Relaxed structures from a DFT study of Al on Zn's site next to a vacancy of Ga in InGaZnO4 (P2/m)

They can include metastable forms and reference structures, such as a clean host or a free molecule. Learned potentials proposed many of the starting structures, and made any amorphous part.

A periodic cell (AlGa23In24O96Zn23, charge -1, net moment 1 μB), relaxed in HSE06:
167
Lattice="-6.6269 -7.6318 8.5523 -6.6422 7.5823 -8.6074 -3.3892 -9.5682 -8.6349" pbc="T T T"
Al -9.99 -2.027 -17.184
O -9.931 -2.309 -15.332
Ga -8.388 -2.942 -14.632
O -13.322 -5.78 -12.856
O -6.709 -5.768 -12.774
O -8.383 -2.913 -12.761
O -9.997 -5.746 -12.714
O -11.636 -2.903 -12.674
O -9.992 -0.087 -12.612
O -8.323 2.804 -12.649
In -11.67 -4.821 -11.7
In -8.368 -4.823 -11.653
In -8.379 0.868 -11.65
In -6.684 -1.96 -11.619
In -10.016 -1.927 -11.608
O -11.701 -6.744 -10.722
O -6.736 -3.873 -10.659
O -8.396 -6.716 -10.564
O -8.312 -1.048 -10.593
O -10.022 -3.869 -10.541
Zn -11.691 -6.745 -8.737
Zn -6.684 -3.862 -8.66
Ga -6.713 -9.584 -8.628
Ga -8.381 -6.747 -8.607
Ga -10.031 -3.885 -8.598
Zn -8.339 -1.006 -8.633
Ga -5.016 -0.993 -8.588
Ga -6.674 1.86 -8.595
O -13.403 -7.739 -8.457
O -6.799 -7.733 -8.504
Zn -4.995 -6.743 -8.5
O -8.418 -4.857 -8.407
O -4.961 -4.729 -8.447
O -10.069 -2.004 -8.385
O -6.704 3.743 -8.389
O -9.996 -7.667 -8.335
O -11.637 -4.813 -8.304
O -6.612 -1.907 -8.277
O -8.28 0.95 -8.263
O -13.439 -9.691 -6.558
O -14.877 -6.692 -6.581
O -6.711 -9.614 -6.507
O -8.412 -6.772 -6.475
O -5.184 -6.547 -6.506
O -8.354 4.738 -6.475
O -9.967 -9.566 -6.369
O -11.625 -6.727 -6.364
O -10.054 -3.911 -6.445
O -3.437 -3.863 -6.445
O -6.626 -3.789 -6.354
O -11.7 -1.041 -6.443
O -5.044 -0.989 -6.418
O -6.687 1.866 -6.433
O -4.878 4.773 -6.357
O -13.275 -3.85 -6.335
O -8.27 -0.956 -6.336
O -9.927 1.9 -6.319
Ga -8.328 -10.516 -6.188
Ga -10.002 -7.682 -6.171
Ga -11.66 -4.837 -6.163
Ga -8.294 0.937 -6.156
Zn -11.688 -10.561 -6.097
Zn -13.304 -7.775 -6.078
Zn -6.648 -7.658 -6.06
Zn -8.318 -4.831 -6.089
Ga -5.033 -4.805 -6.109
Zn -9.992 -1.966 -6.055
Ga -6.646 -1.922 -6.145
Zn -6.637 3.818 -6.069
Zn -4.984 -10.452 -6.022
Zn -3.35 -1.929 -6.035
Zn -4.983 0.946 -6.032
O -8.329 -10.511 -4.246
O -10.006 -7.679 -4.227
O -11.657 -4.845 -4.225
O -5.012 -4.779 -4.173
O -13.289 -1.96 -4.179
O -6.653 -1.938 -4.2
O -8.287 0.927 -4.22
O -10.011 -13.398 -4.074
O -11.662 -10.536 -4.108
O -13.298 -7.702 -4.111
O -6.665 -7.662 -4.075
O -8.298 -4.801 -4.097
O -9.964 -1.938 -4.073
O -3.307 -1.926 -4.048
O -11.641 0.889 -4.032
O -4.949 0.959 -4.049
In -8.343 -12.421 -3.147
In -9.995 -9.576 -3.131
In -6.68 -9.56 -3.069
In -11.657 -6.735 -3.104
In -8.321 -6.718 -3.092
In -4.984 -6.716 -3.103
In -13.303 -3.887 -3.101
In -9.974 -3.872 -3.11
In -6.657 -3.854 -3.071
In -8.295 -0.992 -3.103
In -4.989 -0.975 -3.078
In -9.945 1.872 -3.133
In -6.636 1.888 -3.077
In -11.664 -12.451 -3.038
In -3.351 -3.832 -3.033
In -11.62 -1.012 -2.984
In -1.671 -0.975 -3.002
In -3.317 1.897 -2.982
O -11.707 -14.359 -2.055
O -6.713 -11.488 -2.093
O -8.368 -8.632 -2.091
O -10.002 -5.788 -2.105
O -11.644 -2.979 -2.101
O -5.033 -2.879 -2.06
O -6.663 -0.036 -2.08
O -8.302 -14.311 -2.034
O -9.951 -11.449 -2.013
O -11.632 -8.628 -1.977
O -13.309 -5.794 -1.982
O -6.654 -5.761 -1.962
O -3.383 -5.701 -2.012
O -8.306 -2.899 -1.971
O -9.887 -0.004 -2.003
O -5.075 -8.624 -1.892
O -1.675 -2.886 -1.911
O -3.345 -0.042 -1.939
Ga -8.403 -14.403 -0.116
Ga -10.003 -11.476 -0.061
Zn -6.708 -11.488 -0.106
Zn -8.324 -8.608 -0.107
Zn -9.96 -5.765 -0.116
Zn -3.36 -5.723 -0.055
Zn -11.603 -2.909 -0.102
Zn -5.003 -2.883 -0.082
O -11.605 -0.926 -0.086
Ga -9.968 -0.05 -0.061
Zn -6.64 -0.033 -0.097
O -9.915 -15.449 -0.046
Ga -5.05 -8.617 0.027
Ga -6.671 -5.764 -0.021
Ga -8.313 -2.912 -0.027
Ga -1.669 -2.847 0.032
O -1.63 -0.921 0.078
O -8.416 -12.513 0.155
O -10.031 -9.593 0.178
O -11.685 -6.741 0.163
O -5.068 -6.73 0.228
O -6.707 -3.885 0.181
O -8.363 -1.028 0.178
O -6.649 -9.557 0.327
O -8.265 -6.682 0.285
O -9.903 -3.834 0.268
O -3.283 -3.769 0.327
O -4.928 -0.949 0.316
O -8.329 -2.921 2.144
O -6.699 -5.764 2.17
O -8.255 -8.56 2.285
O -9.879 -5.715 2.265
O -4.932 -2.837 2.281
Ga -3.302 -3.787 2.445
Zn -8.382 -12.376 2.547
Ga -6.654 -9.547 2.483
Ga -8.279 -6.688 2.509
Ga -9.917 -3.841 2.478
Zn -5.004 -6.687 2.584
Zn -6.637 -3.839 2.582
O -8.28 -6.697 4.452
In -6.64 -5.743 5.65
O -6.672 -7.7 6.653

A periodic cell (AlGa23In24O96Zn23, charge +1, net moment 1 μB), relaxed in HSE06:
167
Lattice="-6.6269 -7.6318 8.5523 -6.6422 7.5823 -8.6074 -3.3892 -9.5682 -8.6349" pbc="T T T"
Al -9.998 -2.022 -17.17
O -9.949 -2.312 -15.319
Ga -8.416 -2.951 -14.611
O -9.24 0.22 -13.591
O -13.318 -5.793 -12.875
O -6.701 -5.776 -12.774
O -10.011 -5.772 -12.716
O -8.432 -2.908 -12.728
O -8.285 2.855 -12.652
O -11.593 -2.896 -12.646
In -11.69 -4.872 -11.703
In -8.352 -4.876 -11.671
In -6.683 -1.956 -11.654
In -8.226 0.976 -11.615
In -10.019 -2.119 -11.432
O -11.723 -6.777 -10.701
O -6.757 -3.854 -10.674
O -8.422 -0.956 -10.743
O -8.384 -6.74 -10.559
O -10.027 -4.001 -10.504
Ga -13.373 -9.612 -8.655
Zn -11.699 -6.754 -8.721
Zn -6.687 -3.862 -8.672
Zn -8.346 -0.993 -8.682
Ga -6.705 -9.587 -8.636
Ga -8.371 -6.757 -8.605
O -10.06 -2.016 -8.554
Ga -5.023 -1.002 -8.594
Ga -6.657 1.866 -8.573
O -6.786 -7.737 -8.477
Zn -4.989 -6.753 -8.491
Ga -10.027 -3.919 -8.549
O -8.404 -4.871 -8.383
O -4.973 -4.745 -8.431
O -6.704 3.748 -8.386
O -13.469 -7.707 -8.301
O -9.995 -7.663 -8.32
O -11.649 -4.828 -8.28
O -6.645 -1.9 -8.338
O -8.28 0.949 -8.344
O -13.451 -9.72 -6.52
O -6.703 -9.617 -6.479
O -8.402 -6.773 -6.454
O -5.138 -6.572 -6.468
O -10.053 -3.867 -6.474
O -11.676 -1.044 -6.507
O -5.062 -1.003 -6.451
O -6.704 1.848 -6.462
O -8.37 4.723 -6.49
O -9.963 -9.573 -6.374
O -3.45 -3.866 -6.429
O -13.274 -3.83 -6.354
O -6.622 -3.78 -6.354
O -8.29 -0.96 -6.378
O -11.616 -6.718 -6.349
O -9.928 1.876 -6.345
O -4.892 4.768 -6.332
Ga -8.323 -10.521 -6.201
Ga -9.99 -7.689 -6.175
Ga -11.656 -4.823 -6.165
Ga -8.301 0.923 -6.156
Zn -11.676 -10.577 -6.087
Zn -13.253 -7.807 -6.116
Zn -6.64 -7.658 -6.073
Zn -8.315 -4.826 -6.098
Ga -5.046 -4.814 -6.113
Ga -6.662 -1.919 -6.147
Zn -3.353 -1.924 -6.054
Zn -6.65 3.805 -6.074
Zn -4.994 -10.479 -6.021
O -15.216 -6.88 -6.039
Zn -9.985 -1.948 -5.998
Zn -4.987 0.935 -6.039
O -8.326 -10.508 -4.25
O -9.995 -7.692 -4.228
O -11.639 -4.817 -4.234
O -5.03 -4.807 -4.154
O -13.261 -1.926 -4.182
O -6.668 -1.916 -4.204
O -8.283 0.915 -4.224
O -10.016 -13.397 -4.095
O -11.649 -10.545 -4.096
O -13.259 -7.683 -4.13
O -6.625 -7.636 -4.06
O -8.308 -4.782 -4.107
O -3.306 -1.915 -4.067
O -4.956 0.953 -4.058
O -9.964 -1.906 -4.041
O -11.638 0.88 -4.04
In -8.345 -12.418 -3.196
In -9.938 1.861 -3.172
In -9.992 -9.588 -3.104
In -6.685 -9.567 -3.096
In -11.615 -6.724 -3.118
In -8.352 -6.71 -3.119
In -9.969 -3.851 -3.089
In -13.268 -3.835 -3.105
In -6.687 -3.807 -3.085
In -3.348 -3.823 -3.078
In -8.298 -0.973 -3.06
In -4.985 -0.973 -3.08
In -6.633 1.873 -3.06
In -11.662 -12.456 -3.027
In -1.669 -0.97 -3.005
In -3.31 1.884 -3.001
In -5.145 -6.617 -2.943
In -11.614 -0.986 -2.931
O -11.7 -14.368 -2.059
O -8.294 -14.308 -2.083
O -6.715 -11.498 -2.098
O -8.349 -8.623 -2.108
O -9.996 -5.774 -2.104
O -3.369 -5.828 -2.148
O -11.632 -2.955 -2.082
O -5.02 -2.901 -2.078
O -6.652 -0.043 -2.062
O -9.924 -11.48 -1.986
O -11.647 -8.627 -1.99
O -4.978 -8.557 -2.007
O -13.247 -5.753 -1.979
O -8.311 -2.877 -1.953
O -9.891 0.044 -1.959
O -6.747 -5.702 -1.924
O -1.682 -2.893 -1.927
O -3.341 -0.042 -1.945
Ga -8.406 -14.413 -0.234
Zn -6.711 -11.503 -0.104
Zn -8.322 -8.616 -0.116
Zn -9.968 -5.762 -0.113
Zn -3.352 -5.74 -0.104
Zn -11.607 -2.903 -0.08
Zn -5 -2.883 -0.094
O -11.616 -0.918 -0.078
Zn -6.636 -0.034 -0.077
O -9.895 -15.438 -0.006
Ga -10.006 -11.502 -0.036
Ga -5.031 -8.611 0.01
Ga -6.698 -5.745 0.032
Ga -8.322 -2.899 -0.005
Ga -1.671 -2.853 0.018
O -5.072 -6.723 0.11
O -1.632 -0.927 0.076
O -10.031 -9.612 0.165
O -6.618 -9.554 0.231
O -11.68 -6.748 0.158
O -6.708 -3.865 0.202
O -8.374 -1.01 0.196
O -8.421 -12.605 0.295
O -8.281 -6.691 0.306
O -9.91 -3.832 0.281
O -3.282 -3.806 0.277
O -4.914 -0.953 0.318
O -6.679 -5.784 2.141
O -8.334 -2.927 2.144
O -8.236 -8.581 2.253
O -9.887 -5.722 2.268
O -4.921 -2.845 2.275
Ga -3.306 -3.809 2.421
Zn -8.375 -12.357 2.531
Ga -6.636 -9.536 2.492
Ga -8.286 -6.701 2.477
Ga -9.923 -3.847 2.471
Zn -4.994 -6.7 2.593
Zn -6.636 -3.839 2.56
O -8.277 -6.708 4.422
In -6.657 -5.745 5.597
O -6.682 -7.673 6.661

A periodic cell (AlGa23In24O96Zn23), relaxed in HSE06:
167
Lattice="-6.6269 -7.6318 8.5523 -6.6422 7.5823 -8.6074 -3.3892 -9.5682 -8.6349" pbc="T T T"
Al -10.004 -2.026 -17.172
O -9.95 -2.332 -15.327
Ga -8.404 -2.945 -14.625
O -9.374 0.26 -13.312
O -13.314 -5.785 -12.867
O -6.701 -5.776 -12.772
O -10.011 -5.763 -12.711
O -11.594 -2.894 -12.662
O -8.399 -2.921 -12.746
O -8.267 2.903 -12.636
In -11.679 -4.856 -11.685
In -8.353 -4.863 -11.663
In -8.231 0.946 -11.679
In -6.659 -1.957 -11.621
In -9.98 -2.061 -11.539
O -11.723 -6.77 -10.696
O -6.75 -3.861 -10.664
O -8.388 -0.987 -10.699
O -8.395 -6.734 -10.561
O -10.019 -3.94 -10.524
Zn -11.732 -6.759 -8.699
Zn -6.689 -3.859 -8.66
Zn -8.341 -0.994 -8.683
Ga -13.377 -9.602 -8.642
Ga -8.397 -6.757 -8.601
Ga -10.032 -3.906 -8.568
Ga -11.662 -1.03 -8.613
Ga -5.004 -1.004 -8.577
Ga -6.658 1.862 -8.579
O -6.815 -7.743 -8.492
Zn -5.011 -6.749 -8.497
O -4.968 -4.735 -8.467
O -10.056 -2.009 -8.487
O -8.414 -4.867 -8.396
O -6.703 3.746 -8.383
O -13.495 -7.707 -8.323
O -10.02 -7.668 -8.328
O -11.642 -4.827 -8.3
O -6.632 -1.893 -8.322
O -8.28 0.95 -8.311
O -13.452 -9.702 -6.531
O -6.716 -9.621 -6.493
O -8.441 -6.773 -6.466
O -5.226 -6.543 -6.509
O -10.063 -3.887 -6.465
O -11.693 -1.058 -6.49
O -6.696 1.852 -6.451
O -8.37 4.723 -6.488
O -9.973 -9.57 -6.367
O -11.667 -6.728 -6.354
O -13.293 -3.852 -6.366
O -3.446 -3.881 -6.442
O -6.63 -3.776 -6.367
O -8.283 -0.959 -6.36
O -5.047 -1.006 -6.44
O -9.928 1.879 -6.323
O -4.885 4.766 -6.339
Ga -8.335 -10.521 -6.196
Ga -10.037 -7.683 -6.168
Ga -11.672 -4.837 -6.162
Ga -8.298 0.927 -6.159
Zn -11.694 -10.558 -6.075
Zn -13.43 -7.746 -6.053
Zn -6.681 -7.665 -6.086
Zn -8.323 -4.829 -6.101
Ga -5.047 -4.807 -6.121
Ga -6.657 -1.916 -6.148
Zn -3.334 -1.945 -6.053
Zn -6.646 3.808 -6.07
Zn -5.002 -10.473 -6.03
Zn -9.989 -1.957 -6.022
Zn -4.98 0.936 -6.04
O -15.258 -6.922 -5.947
O -8.314 -10.507 -4.248
O -9.978 -7.686 -4.222
O -11.631 -4.822 -4.225
O -5.02 -4.777 -4.176
O -13.257 -1.932 -4.169
O -6.661 -1.923 -4.203
O -8.281 0.919 -4.22
O -10.014 -13.397 -4.087
O -11.636 -10.555 -4.084
O -13.181 -7.721 -4.078
O -6.616 -7.648 -4.08
O -8.292 -4.787 -4.107
O -9.959 -1.912 -4.051
O -3.301 -1.912 -4.067
O -4.957 0.957 -4.058
O -11.636 0.878 -4.04
In -8.338 -12.417 -3.185
In -9.939 1.865 -3.164
In -9.977 -9.585 -3.107
In -6.663 -9.563 -3.081
In -11.598 -6.727 -3.093
In -8.321 -6.711 -3.114
In -5.06 -6.631 -3.069
In -9.962 -3.856 -3.103
In -13.263 -3.845 -3.084
In -6.67 -3.819 -3.075
In -3.33 -3.823 -3.068
In -8.297 -0.976 -3.068
In -4.984 -0.975 -3.087
In -6.638 1.877 -3.059
In -11.653 -12.455 -3.011
In -1.667 -0.974 -3.002
In -3.315 1.886 -2.999
In -11.608 -0.99 -2.935
O -11.706 -14.373 -2.062
O -8.304 -14.311 -2.078
O -6.709 -11.493 -2.092
O -8.331 -8.621 -2.107
O -9.972 -5.773 -2.098
O -3.364 -5.804 -2.13
O -11.619 -2.96 -2.078
O -5.01 -2.897 -2.076
O -6.651 -0.044 -2.067
O -9.908 -11.473 -1.983
O -11.603 -8.639 -1.959
O -4.937 -8.542 -2.029
O -13.254 -5.767 -1.974
O -6.68 -5.731 -1.955
O -8.304 -2.884 -1.958
O -9.888 0.039 -1.96
O -1.677 -2.879 -1.907
O -3.345 -0.043 -1.948
Ga -8.434 -14.42 -0.218
Zn -6.716 -11.51 -0.083
Zn -8.306 -8.618 -0.114
Zn -9.956 -5.763 -0.108
Zn -3.348 -5.743 -0.123
Zn -11.603 -2.904 -0.077
Zn -4.999 -2.889 -0.093
O -11.618 -0.918 -0.083
Zn -6.647 -0.035 -0.081
O -9.926 -15.445 -0.024
Ga -9.993 -11.503 -0.025
Ga -6.676 -5.756 0
Ga -8.318 -2.899 -0.008
Ga -1.673 -2.853 0.029
Ga -3.33 -0.022 -0.004
O -1.643 -0.923 0.08
O -10.009 -9.611 0.185
O -6.603 -9.554 0.199
O -11.673 -6.745 0.169
O -5.058 -6.732 0.153
O -6.708 -3.876 0.185
O -8.378 -1.014 0.189
O -8.422 -12.61 0.281
O -8.262 -6.689 0.293
O -9.904 -3.833 0.282
O -3.285 -3.808 0.29
O -4.929 -0.958 0.316
O -6.678 -5.777 2.148
O -8.33 -2.918 2.144
O -8.222 -8.584 2.251
O -9.873 -5.724 2.265
O -4.926 -2.846 2.278
Ga -3.308 -3.81 2.429
Ga -6.637 -9.565 2.512
Ga -8.271 -6.705 2.479
Ga -9.915 -3.846 2.475
Zn -8.417 -12.502 2.553
Zn -4.995 -6.71 2.583
Zn -6.638 -3.84 2.568
O -8.276 -6.71 4.425
In -6.654 -5.749 5.602
O -6.68 -7.681 6.659

A periodic cell (AlGa23In24O96Zn23, charge -1, net moment 1 μB), relaxed in HSE06:
167
Lattice="-6.6269 -7.6318 8.5523 -6.6422 7.5823 -8.6074 -3.3892 -9.5682 -8.6349" pbc="T T T"
Al -10.008 -2.026 -17.175
O -9.953 -2.329 -15.33
Ga -8.407 -2.939 -14.624
O -9.348 0.274 -13.365
O -13.319 -5.783 -12.867
O -6.704 -5.774 -12.772
O -10.013 -5.762 -12.713
O -11.603 -2.896 -12.664
O -8.401 -2.919 -12.747
O -8.272 2.908 -12.642
In -11.683 -4.853 -11.685
In -8.358 -4.858 -11.664
In -8.241 0.944 -11.697
In -6.666 -1.955 -11.622
In -9.994 -2.05 -11.537
O -11.726 -6.768 -10.697
O -6.754 -3.86 -10.663
O -8.391 -0.982 -10.699
O -8.398 -6.732 -10.562
O -10.022 -3.935 -10.524
Zn -11.732 -6.757 -8.702
Zn -6.692 -3.857 -8.659
Zn -8.346 -0.99 -8.685
Ga -13.38 -9.601 -8.648
Ga -8.399 -6.756 -8.603
Ga -10.033 -3.904 -8.569
Ga -5.009 -1.002 -8.577
Ga -6.662 1.864 -8.585
O -6.817 -7.743 -8.497
Zn -5.015 -6.747 -8.5
O -4.971 -4.736 -8.476
O -10.057 -2.008 -8.474
O -8.416 -4.868 -8.396
O -6.705 3.749 -8.384
O -13.493 -7.707 -8.333
O -10.021 -7.669 -8.332
O -11.644 -4.825 -8.301
O -6.636 -1.892 -8.32
O -8.281 0.953 -8.304
O -13.454 -9.7 -6.536
O -6.719 -9.621 -6.499
O -8.44 -6.774 -6.471
O -5.23 -6.542 -6.514
O -10.063 -3.889 -6.465
O -11.694 -1.054 -6.486
O -8.371 4.726 -6.489
O -9.977 -9.57 -6.37
O -11.662 -6.727 -6.36
O -13.293 -3.856 -6.363
O -3.45 -3.881 -6.446
O -6.63 -3.777 -6.37
O -8.283 -0.956 -6.358
O -5.05 -1.003 -6.439
O -6.696 1.857 -6.45
O -9.929 1.884 -6.322
O -4.888 4.771 -6.341
Ga -8.338 -10.52 -6.196
Ga -10.036 -7.684 -6.168
Ga -11.672 -4.837 -6.162
Ga -8.3 0.93 -6.161
Zn -11.698 -10.556 -6.076
Zn -13.413 -7.745 -6.059
Zn -6.682 -7.665 -6.081
Zn -8.324 -4.829 -6.101
Ga -5.048 -4.809 -6.113
Ga -6.66 -1.916 -6.149
Zn -3.34 -1.945 -6.052
Zn -6.648 3.812 -6.07
Zn -5.004 -10.47 -6.028
O -15.219 -6.902 -5.992
Zn -9.989 -1.957 -6.03
Zn -4.984 0.938 -6.041
O -8.322 -10.508 -4.25
O -9.983 -7.685 -4.223
O -11.633 -4.823 -4.226
O -5.023 -4.776 -4.175
O -13.261 -1.931 -4.177
O -6.663 -1.923 -4.204
O -8.284 0.921 -4.222
O -10.019 -13.395 -4.086
O -11.641 -10.554 -4.086
O -13.18 -7.721 -4.083
O -6.628 -7.653 -4.082
O -8.295 -4.787 -4.109
O -9.962 -1.912 -4.056
O -3.306 -1.912 -4.067
O -4.959 0.958 -4.058
O -11.641 0.882 -4.043
In -8.343 -12.418 -3.181
In -9.944 1.866 -3.164
In -9.983 -9.584 -3.108
In -6.673 -9.565 -3.079
In -11.603 -6.726 -3.09
In -8.325 -6.711 -3.112
In -5.061 -6.643 -3.065
In -9.965 -3.855 -3.106
In -13.267 -3.844 -3.09
In -6.672 -3.821 -3.075
In -3.334 -3.824 -3.065
In -8.3 -0.976 -3.074
In -4.987 -0.975 -3.086
In -6.642 1.879 -3.062
In -11.658 -12.453 -3.008
In -1.67 -0.974 -3.008
In -3.32 1.888 -2.998
In -11.613 -0.99 -2.946
O -11.71 -14.373 -2.062
O -8.31 -14.313 -2.074
O -6.717 -11.495 -2.087
O -8.342 -8.622 -2.101
O -9.976 -5.77 -2.096
O -3.362 -5.802 -2.127
O -11.623 -2.957 -2.081
O -5.015 -2.894 -2.073
O -6.655 -0.043 -2.069
O -9.915 -11.47 -1.984
O -11.61 -8.638 -1.959
O -4.97 -8.559 -1.999
O -13.261 -5.765 -1.978
O -6.683 -5.732 -1.953
O -8.308 -2.883 -1.959
O -9.892 0.037 -1.965
O -1.679 -2.876 -1.908
O -3.348 -0.043 -1.948
Ga -8.437 -14.419 -0.209
Zn -6.72 -11.51 -0.082
Zn -8.314 -8.617 -0.111
Zn -9.96 -5.76 -0.107
Zn -3.35 -5.741 -0.123
Zn -11.607 -2.901 -0.08
Zn -5.003 -2.889 -0.091
O -11.621 -0.916 -0.084
Zn -6.65 -0.035 -0.083
O -9.931 -15.446 -0.025
Ga -9.998 -11.502 -0.026
Ga -5.028 -8.613 0.005
Ga -6.678 -5.754 0
Ga -8.322 -2.898 -0.01
Ga -1.675 -2.851 0.027
Ga -3.333 -0.021 -0.005
O -1.644 -0.921 0.078
O -10.016 -9.61 0.187
O -6.617 -9.557 0.238
O -11.677 -6.742 0.168
O -5.061 -6.727 0.166
O -6.713 -3.874 0.188
O -8.381 -1.013 0.187
O -8.427 -12.606 0.273
O -8.267 -6.687 0.297
O -9.909 -3.83 0.282
O -3.286 -3.805 0.291
O -4.933 -0.957 0.314
O -8.334 -2.915 2.144
O -6.685 -5.773 2.152
O -8.234 -8.579 2.258
O -9.879 -5.719 2.265
O -4.929 -2.844 2.275
Ga -3.31 -3.807 2.429
Zn -8.41 -12.489 2.547
Ga -6.643 -9.563 2.496
Ga -8.277 -6.701 2.48
Ga -9.92 -3.842 2.476
Zn -4.997 -6.704 2.577
Zn -6.642 -3.837 2.569
O -8.281 -6.706 4.427
In -6.657 -5.748 5.602
O -6.683 -7.681 6.657

A periodic cell (AlGa23In24O96Zn23, net moment 2 μB), relaxed in HSE06:
167
Lattice="-6.6269 -7.6318 8.5523 -6.6422 7.5823 -8.6074 -3.3892 -9.5682 -8.6349" pbc="T T T"
Al -9.996 -2.038 -17.168
O -9.938 -2.321 -15.32
Ga -8.381 -2.942 -14.633
O -13.339 -5.793 -12.826
O -6.695 -5.774 -12.755
O -8.386 -2.913 -12.754
O -9.991 -5.751 -12.702
O -11.639 -2.91 -12.677
O -8.333 2.816 -12.69
O -10.028 -0.079 -12.641
In -11.674 -4.831 -11.693
In -8.369 0.887 -11.699
In -8.369 -4.825 -11.645
In -10.026 -1.944 -11.612
In -6.691 -1.947 -11.64
O -11.684 -6.744 -10.708
O -6.727 -3.865 -10.652
O -8.368 -6.727 -10.555
O -8.343 -1.022 -10.625
O -10.02 -3.87 -10.54
Zn -11.687 -6.754 -8.716
Zn -6.711 -3.849 -8.663
Zn -8.349 -0.99 -8.652
Ga -6.708 -9.599 -8.622
Ga -15.023 -6.818 -8.577
Ga -8.38 -6.743 -8.611
Zn -5.004 -6.73 -8.556
Ga -10.042 -3.877 -8.595
Ga -5.027 -0.977 -8.603
Ga -6.682 1.865 -8.611
Ga -8.316 4.72 -8.579
O -13.363 -7.785 -8.508
O -6.765 -7.723 -8.436
O -8.421 -4.853 -8.409
O -4.981 -4.762 -8.401
O -10.073 -1.991 -8.403
O -6.706 3.743 -8.386
O -9.976 -7.677 -8.335
O -11.644 -4.81 -8.313
O -6.624 -1.901 -8.302
O -8.282 0.954 -8.273
O -14.884 -6.685 -6.653
O -13.441 -9.687 -6.553
O -6.716 -9.622 -6.497
O -8.404 -6.765 -6.48
O -5.152 -6.534 -6.548
O -10.06 -3.9 -6.466
O -3.441 -3.841 -6.459
O -8.364 4.717 -6.462
O -9.961 -9.568 -6.368
O -11.617 -6.723 -6.38
O -6.626 -3.785 -6.379
O -11.703 -1.023 -6.449
O -5.051 -0.99 -6.434
O -6.693 1.863 -6.43
O -13.274 -3.826 -6.347
O -8.273 -0.952 -6.343
O -9.933 1.896 -6.323
O -4.876 4.767 -6.336
Ga -8.336 -10.53 -6.177
Ga -10.005 -7.683 -6.182
Ga -11.672 -4.833 -6.18
Zn -11.694 -10.555 -6.117
Zn -13.368 -7.727 -6.122
Zn -6.66 -7.665 -6.089
Zn -8.335 -4.819 -6.096
Ga -5.027 -4.757 -6.091
Zn -9.999 -1.956 -6.062
Ga -6.653 -1.91 -6.146
Ga -8.299 0.941 -6.145
Zn -6.636 3.811 -6.062
Zn -4.991 -10.48 -6.027
Zn -3.346 -1.907 -6.031
Zn -4.99 0.947 -6.04
O -8.341 -10.529 -4.232
O -10.004 -7.676 -4.239
O -11.66 -4.838 -4.241
O -5.021 -4.796 -4.186
O -13.289 -1.942 -4.175
O -6.652 -1.945 -4.207
O -8.297 0.929 -4.209
O -11.667 -10.528 -4.12
O -13.306 -7.694 -4.133
O -6.651 -7.649 -4.119
O -8.297 -4.796 -4.113
O -9.968 -1.943 -4.085
O -4.955 0.951 -4.051
O -10.017 -13.414 -4.038
O -3.31 -1.911 -4.044
O -11.636 0.898 -4.004
In -11.672 -12.433 -3.073
In -8.347 -12.436 -3.089
In -10.002 -9.569 -3.14
In -6.686 -9.566 -3.09
In -11.663 -6.727 -3.128
In -8.331 -6.712 -3.116
In -5.005 -6.708 -3.057
In -13.307 -3.881 -3.125
In -9.982 -3.869 -3.121
In -6.667 -3.851 -3.067
In -8.298 -0.996 -3.117
In -4.992 -0.977 -3.07
In -9.949 1.869 -3.065
In -6.639 1.88 -3.076
In -3.344 -3.828 -3.046
In -11.619 -1.017 -2.98
In -1.669 -0.969 -2.993
In -3.322 1.889 -3.009
O -6.708 -11.477 -2.087
O -8.359 -8.621 -2.115
O -10.006 -5.785 -2.121
O -11.65 -2.982 -2.105
O -5.029 -2.893 -2.069
O -6.663 -0.046 -2.079
O -11.709 -14.348 -1.998
O -8.313 -14.31 -1.954
O -9.996 -11.446 -2.001
O -11.643 -8.618 -1.995
O -13.318 -5.786 -2.002
O -6.67 -5.763 -1.971
O -3.373 -5.712 -2.035
O -8.313 -2.905 -1.977
O -9.887 -0.04 -2.005
O -5.076 -8.618 -1.912
O -1.677 -2.888 -1.919
O -3.343 -0.022 -1.925
Ga -10.008 -11.453 -0.057
Zn -6.706 -11.463 -0.096
Zn -8.328 -8.594 -0.123
Zn -9.964 -5.761 -0.134
Zn -3.357 -5.72 -0.061
Zn -11.607 -2.914 -0.106
Zn -5.003 -2.892 -0.083
O -11.61 -0.933 -0.071
Ga -9.961 -0.074 -0.061
Zn -6.638 -0.043 -0.097
O -9.953 -15.446 -0.004
Ga -5.053 -8.601 0.025
Ga -6.677 -5.763 -0.015
Ga -8.311 -2.922 -0.034
O -8.431 -12.444 0.13
O -1.635 -0.936 0.091
O -10.043 -9.576 0.157
O -11.691 -6.729 0.155
O -5.07 -6.719 0.194
O -6.708 -3.887 0.171
O -8.354 -1.047 0.191
O -6.654 -9.529 0.314
O -8.273 -6.674 0.285
O -9.904 -3.836 0.281
O -3.286 -3.775 0.318
O -4.922 -0.956 0.316
O -6.692 -5.766 2.173
O -8.321 -2.93 2.167
O -8.257 -8.545 2.296
O -9.88 -5.718 2.289
O -4.936 -2.849 2.288
Zn -8.379 -12.438 2.482
Ga -6.655 -9.534 2.484
Ga -8.277 -6.678 2.519
Ga -9.914 -3.843 2.47
Ga -3.31 -3.8 2.472
Zn -5.001 -6.681 2.614
Zn -6.635 -3.845 2.605
O -8.267 -6.673 4.478
In -6.614 -5.745 5.693
O -6.676 -7.695 6.676
